Simulation summary

We ran HSE06@PBE on a ZrS2(001) slab (space group No. 14) (6.2 Å slab) and found that its computed band gap is 2.19 eV. Experiment gives ZrS2 (P-3m1) a band gap of 1.68 eV (n-type).